Calculated properties

PBEsol run on low-cristobalite SiO2(101) (single-silanol coverage: 4.9 nm⁻²), band of the bend of NH bonded to Hf and N (mixed with the twist of NH2 bonded to Hf and N; the higher in wavenumber of 2 such; one mode per cell) at the reacting site after the step O-HfCl3* + N2H4 → O-HfCl2(NHNH2)* + HCl (earlier: HfCl4 binds at O-H and loses Cl as HCl), 1.6 nm² cell (remark: not checked against measurements; the product may have lower forms; rough, from few k-points) finished: absolute IR intensity A per cell (E ∥ surface, both directions summed) = 3.3 km/mol
r²SCAN+rVV10 run on (2×1) Si(001) with H termination everywhere else, band of the Si-H stretch of SiH2 bonded to two Si (the lower in wavenumber of 2 such; one mode per cell) at the reacting site before the step Cl* + H* → HCl(g) (with both atoms from the first of two neighbouring top atoms that aren't dimerised (SiH-Cl and SiH-H); each site atom also has an outer H), 2.4 nm² cell (remark: not checked against measurements; this method's intensities are noisy on Si and Ge, and weak ones by twofold or more) finished: I_IR per cell (E ⊥ surface) = 2.7 km/mol